Simulation summary

[DFT-PBE] GeHfO8TiZr (I-4) (remark: doubtful: the cell and its end members may not have kept one structure): alloy formation enthalpy from the I-4 parent compounds HfZr2TiO8 and HfGe2TiO8 = -50.10 meV per atom